DFT results

When cubic barium stannate is calculated with r2SCAN+rVV10, the magnetic moment per atom is 0.00 μB per atom.
When LiAs (P21/c) is calculated with r2SCAN, the electron effective mass is 0.58 m0.
When half-Heusler ZrRuTe is calculated with r2SCAN+rVV10, the formation energy is -0.83 eV per atom.
We ran r2SCAN+rVV10 on Mg4SbBr5 (C2/m, #12) and found that its magnetic moment per atom is 0.00 μB per atom.
We ran r2SCAN+rVV10 on rock-salt scandium bismuthide and found that its average volume per atom is 26.8 Å³/atom.
When MgGa2As2S4 (R-3m) is calculated with HSE06, the calculated band-gap energy is 0.30 eV.
When Tl2Pd5Se6 (P-3m1) is calculated with PBEsol, the average volume per atom is 20.5 Å³/atom.
We ran linear response in PBEsol on LaIrGe (I41md, #109) and found that its electron-phonon mass enhancement parameter λ is 0.68.
We ran r2SCAN+rVV10, from the optical spectrum on Ta4CoSi (P4/mcc, #124) and found that its ω_p,intra is 2.42 eV.
When SrBeSiO4 (I-4, #82) is calculated with r2SCAN+rVV10, the magnetic moment per atom is 0.00 μB per atom.
When Cs3MoN3 (C2/m, #12) (temperature: 300) is calculated with Boltzmann equation in PET-MAD, on a structure that the potential relaxed and DFT didn't, the relative coherence contribution to the lattice thermal conductivity at 300 K (BTE, machine-learned potential) is 29 %, the four-phonon scattering fraction for heat-carrying phonons at 300 K (BTE, MLIP) is 23 % and the phonon mean free path at 50% cumulative lattice thermal conductivity at 300 K (BTE, machine-learning potential) is 2.8 nm.
When HgZn3O4 (I-4m2) is calculated with r2SCAN+rVV10, the magnetic moment per atom is 0.00 μB per atom.
When NbWHSe4 (P-6m2, #187) is calculated with HSE06, the calculated band-gap energy is 1.48 eV.
We ran r2SCAN on PaTaC2 (R-3m, #166) and found that its calculated band-gap energy is 0.00 eV.
When Tl3AsO4 (P63) is calculated with r2SCAN+rVV10, the formation energy is -1.20 eV per atom.
We ran r2SCAN+rVV10 on PtTl2Bi2 (P4bm) and found that its α_sol (flat surface) is 35 % and its volume-normalized absorption cross-section of a small spherical particle in water, averaged over λ = 400–700 nm is 13.3 μm² per μm³.